Formula, Space group, Functional, Result
Ba3Au2, "R-3m, #166", r2SCAN+rVV10, unscreened Drude plasma frequency ħω_p 1.95 eV; unscreened plasma energy (minimum over polarisation directions) 1.68 eV; energy of the lowest plasmon mode 3.22 eV; photon-energy span of the clear window above the plasmon 0.63 eV; plasmonic FOM (−Re ε/Im ε) at 633 nm 1.1; percentage of solar radiation absorbed by an opaque slab 36 %
Sr2Cu5Al5, "Pmmm, #47", r²SCAN, unscreened Drude plasma frequency ħω_p 5.15 eV; unscreened plasma energy (minimum over polarisation directions) 4.72 eV; energy of the lowest plasmon mode 13.38 eV; plasmonic FOM (−Re ε/Im ε) at 633 nm 0.22; percentage of solar radiation absorbed by an opaque slab 35 %; daylight transmission at 10 nm thickness 24 %
La2Ni2Pd5In, "P4/mbm, #127", r²SCAN, unscreened Drude plasma frequency ħω_p 2.47 eV; unscreened plasma energy (minimum over polarisation directions) 1.90 eV; energy of the lowest plasmon mode 11.01 eV; plasmonic FOM (−Re ε/Im ε) at 633 nm 0.06; percentage of solar radiation absorbed by an opaque slab 43 %; daylight transmission at 10 nm thickness 23 %
Y2CuGa3, "Fmmm, #69", r²SCAN, unscreened Drude plasma frequency ħω_p 4.18 eV; unscreened plasma energy (minimum over polarisation directions) 3.91 eV; energy of the lowest plasmon mode 14.10 eV; plasmonic FOM (−Re ε/Im ε) at 633 nm 0.33; percentage of solar radiation absorbed by an opaque slab 45 %; daylight transmission at 10 nm thickness 40 %
Ca2Pt3Ga5, "Ibam, #72", r²SCAN, unscreened Drude plasma frequency ħω_p 3.10 eV; unscreened plasma energy (minimum over polarisation directions) 2.54 eV; energy of the lowest plasmon mode 13.62 eV; plasmonic FOM (−Re ε/Im ε) at 633 nm 0.30; percentage of solar radiation absorbed by an opaque slab 42 %; daylight transmission at 10 nm thickness 33 %
Y4PtIn3, "P4/mmm, #123", r²SCAN, unscreened Drude plasma frequency ħω_p 3.94 eV; unscreened plasma energy (minimum over polarisation directions) 3.11 eV; energy of the lowest plasmon mode 12.07 eV; percentage of solar radiation absorbed by an opaque slab 42 %; daylight transmission at 10 nm thickness 24 %; width of the hyperbolic frequency range 0.00 eV
Hf3TiRh2, P4mm, r²SCAN, unscreened Drude plasma frequency ħω_p 4.01 eV; unscreened plasma energy (minimum over polarisation directions) 3.42 eV; energy of the lowest plasmon mode 15.23 eV; percentage of solar radiation absorbed by an opaque slab 42 %; daylight transmission at 10 nm thickness 18 %; width of the hyperbolic frequency range 0.00 eV
Ba2In2As2P, "C2/m, #12", r2SCAN+rVV10, unscreened Drude plasma frequency ħω_p 2.07 eV; unscreened plasma energy (minimum over polarisation directions) 1.33 eV; energy of the lowest plasmon mode 11.28 eV; percentage of solar radiation absorbed by an opaque slab 68 %; daylight transmission at 10 nm thickness 45 %; width of the hyperbolic frequency range 0.09 eV
bcc neodymium, "Im-3m, #229", r²SCAN, unscreened Drude plasma frequency ħω_p 4.90 eV; energy of the lowest plasmon mode 8.44 eV; plasmonic FOM (−Re ε/Im ε) at 633 nm 0.39; percentage of solar radiation absorbed by an opaque slab 34 %; daylight transmission at 10 nm thickness 30 %; mean imaginary part of the interband dielectric function from 800 to 2500 nm 38
Y3Mg3AuAl2, "P-62m, #189", r²SCAN, unscreened Drude plasma frequency ħω_p 3.02 eV; unscreened plasma energy (minimum over polarisation directions) 1.88 eV; energy of the lowest plasmon mode 12.18 eV; plasmonic FOM (−Re ε/Im ε) at 633 nm 0.38; percentage of solar radiation absorbed by an opaque slab 39 %; daylight transmission at 10 nm thickness 26 %
Sc2Ir3Ge, "R-3m, #166", r²SCAN, unscreened Drude plasma frequency ħω_p 4.07 eV; unscreened plasma energy (minimum over polarisation directions) 3.29 eV; energy of the lowest plasmon mode 15.71 eV; plasmonic FOM (−Re ε/Im ε) at 633 nm 0.11; percentage of solar radiation absorbed by an opaque slab 39 %; daylight transmission at 10 nm thickness 19 %
ScNbRh6, P-6m2, r²SCAN, unscreened Drude plasma frequency ħω_p 5.02 eV; unscreened plasma energy (minimum over polarisation directions) 4.93 eV; energy of the lowest plasmon mode 10.28 eV; percentage of solar radiation absorbed by an opaque slab 36 %; daylight transmission at 10 nm thickness 10 %; width of the hyperbolic frequency range 0.00 eV
RhIrO4, "Cmmm, #65", r²SCAN, unscreened Drude plasma frequency ħω_p 2.82 eV; unscreened plasma energy (minimum over polarisation directions) 2.67 eV; energy of the lowest plasmon mode 10.49 eV; percentage of solar radiation absorbed by an opaque slab 64 %; daylight transmission at 10 nm thickness 66 %; width of the hyperbolic frequency range 0.00 eV
MnNi4Pd, F-43m, r²SCAN, unscreened Drude plasma frequency ħω_p 4.81 eV; energy of the lowest plasmon mode 8.55 eV; plasmonic FOM (−Re ε/Im ε) at 633 nm 0.17; percentage of solar radiation absorbed by an opaque slab 35 %; daylight transmission at 10 nm thickness 22 %; mean imaginary part of the interband dielectric function from 800 to 2500 nm 38
Pd2Zn, "I4/mmm, #139", r²SCAN, unscreened Drude plasma frequency ħω_p 6.79 eV; plasmonic FOM (−Re ε/Im ε) at 633 nm 0.54; percentage of solar radiation absorbed by an opaque slab 34 %; daylight transmission at 10 nm thickness 30 %; width of the hyperbolic frequency range 0.00 eV; mean imaginary part of the interband dielectric function from 800 to 2500 nm 17
BaAgAuIn, "R3m, #160", r²SCAN, unscreened Drude plasma frequency ħω_p 4.92 eV; unscreened plasma energy (minimum over polarisation directions) 2.12 eV; energy of the lowest plasmon mode 7.79 eV; plasmonic FOM (−Re ε/Im ε) at 633 nm 0.92; percentage of solar radiation absorbed by an opaque slab 38 %; daylight transmission at 10 nm thickness 50 %
ScMgNi4, "F-43m, #216", r²SCAN, unscreened Drude plasma frequency ħω_p 3.92 eV; energy of the lowest plasmon mode 9.18 eV; plasmonic FOM (−Re ε/Im ε) at 633 nm 0.73; percentage of solar radiation absorbed by an opaque slab 35 %; daylight transmission at 10 nm thickness 30 %; mean imaginary part of the interband dielectric function from 800 to 2500 nm 57
Ti2Ni9Zn, "P4/mmm, #123", r²SCAN, unscreened Drude plasma frequency ħω_p 2.62 eV; unscreened plasma energy (minimum over polarisation directions) 2.27 eV; energy of the lowest plasmon mode 12.60 eV; plasmonic FOM (−Re ε/Im ε) at 633 nm 0.19; percentage of solar radiation absorbed by an opaque slab 35 %; daylight transmission at 10 nm thickness 12 %
YMg3Pt, "P21/m, #11", r²SCAN, unscreened Drude plasma frequency ħω_p 3.84 eV; unscreened plasma energy (minimum over polarisation directions) 3.45 eV; energy of the lowest plasmon mode 10.89 eV; plasmonic FOM (−Re ε/Im ε) at 633 nm 0.56; percentage of solar radiation absorbed by an opaque slab 32 %; daylight transmission at 10 nm thickness 27 %
Ti2Ir3Zn, "P4/mmm, #123", r²SCAN, unscreened Drude plasma frequency ħω_p 4.94 eV; unscreened plasma energy (minimum over polarisation directions) 4.43 eV; energy of the lowest plasmon mode 13.50 eV; percentage of solar radiation absorbed by an opaque slab 44 %; daylight transmission at 10 nm thickness 18 %; width of the hyperbolic frequency range 0.00 eV
ThNiSi, "I41md, #109", r²SCAN, unscreened Drude plasma frequency ħω_p 2.98 eV; unscreened plasma energy (minimum over polarisation directions) 2.65 eV; energy of the lowest plasmon mode 15.11 eV; percentage of solar radiation absorbed by an opaque slab 46 %; daylight transmission at 10 nm thickness 23 %; width of the hyperbolic frequency range 0.00 eV
Ba4NTe2, "I4/mmm, #139", r2SCAN+rVV10, unscreened Drude plasma frequency ħω_p 2.45 eV; unscreened plasma energy (minimum over polarisation directions) 1.46 eV; energy of the lowest plasmon mode 1.36 eV; photon-energy span of the clear window above the plasmon 0.04 eV; percentage of solar radiation absorbed by an opaque slab 73 %; daylight transmission at 10 nm thickness 83 %
NdRh3B2, "P6/mmm, #191", r²SCAN, unscreened Drude plasma frequency ħω_p 4.93 eV; unscreened plasma energy (minimum over polarisation directions) 3.19 eV; energy of the lowest plasmon mode 12.69 eV; plasmonic FOM (−Re ε/Im ε) at 633 nm 0.21; percentage of solar radiation absorbed by an opaque slab 41 %; daylight transmission at 10 nm thickness 30 %
LaNi3Si2, P63/mmc, r²SCAN, unscreened Drude plasma frequency ħω_p 4.68 eV; unscreened plasma energy (minimum over polarisation directions) 3.57 eV; energy of the lowest plasmon mode 15.50 eV; percentage of solar radiation absorbed by an opaque slab 42 %; daylight transmission at 10 nm thickness 32 %; width of the hyperbolic frequency range 0.00 eV
La6Ge2SeS3, "C2/m, #12", r2SCAN+rVV10, unscreened Drude plasma frequency ħω_p 3.26 eV; energy of the lowest plasmon mode 11.83 eV; percentage of solar radiation absorbed by an opaque slab 64 %; daylight transmission at 10 nm thickness 53 %; width of the hyperbolic frequency range 0.00 eV; mean imaginary part of the interband dielectric function from 800 to 2500 nm 7.0
Nb2AuAl, "I4/mmm, #139", r²SCAN, unscreened Drude plasma frequency ħω_p 5.23 eV; unscreened plasma energy (minimum over polarisation directions) 4.24 eV; percentage of solar radiation absorbed by an opaque slab 42 %; daylight transmission at 10 nm thickness 17 %; mean imaginary part of the interband dielectric function from 800 to 2500 nm 23
Ta2Cu3Ge, "P63/mmc, #194", r²SCAN, unscreened Drude plasma frequency ħω_p 3.49 eV; unscreened plasma energy (minimum over polarisation directions) 2.71 eV; energy of the lowest plasmon mode 18.48 eV; plasmonic FOM (−Re ε/Im ε) at 633 nm 0.19; percentage of solar radiation absorbed by an opaque slab 42 %; daylight transmission at 10 nm thickness 27 %
Ca2Zn, "I4/mcm, #140", r²SCAN, unscreened Drude plasma frequency ħω_p 4.51 eV; unscreened plasma energy (minimum over polarisation directions) 4.33 eV; energy of the lowest plasmon mode 3.61 eV; photon-energy span of the clear window above the plasmon 0.00 eV; plasmonic FOM (−Re ε/Im ε) at 633 nm 2.8; percentage of solar radiation absorbed by an opaque slab 22 %
YFe3Si2, P6/mmm, r²SCAN, unscreened Drude plasma frequency ħω_p 1.69 eV; unscreened plasma energy (minimum over polarisation directions) 1.62 eV; energy of the lowest plasmon mode 17.88 eV; plasmonic FOM (−Re ε/Im ε) at 633 nm 0.07; percentage of solar radiation absorbed by an opaque slab 44 %; daylight transmission at 10 nm thickness 26 %
Zr5CuIn4, P4/mmm, r²SCAN, unscreened Drude plasma frequency ħω_p 3.71 eV; unscreened plasma energy (minimum over polarisation directions) 2.07 eV; energy of the lowest plasmon mode 14.22 eV; percentage of solar radiation absorbed by an opaque slab 45 %; daylight transmission at 10 nm thickness 29 %; width of the hyperbolic frequency range 0.00 eV
CaLaPd5Ge2, "P4/mmm, #123", r²SCAN, unscreened Drude plasma frequency ħω_p 4.08 eV; unscreened plasma energy (minimum over polarisation directions) 3.59 eV; energy of the lowest plasmon mode 12.50 eV; percentage of solar radiation absorbed by an opaque slab 42 %; daylight transmission at 10 nm thickness 24 %; width of the hyperbolic frequency range 0.00 eV
Mg3Pd3Zn2, "Immm, #71", r²SCAN, unscreened Drude plasma frequency ħω_p 6.06 eV; unscreened plasma energy (minimum over polarisation directions) 4.79 eV; plasmonic FOM (−Re ε/Im ε) at 633 nm 1.4; percentage of solar radiation absorbed by an opaque slab 26 %; daylight transmission at 10 nm thickness 37 %; mean imaginary part of the interband dielectric function from 800 to 2500 nm 44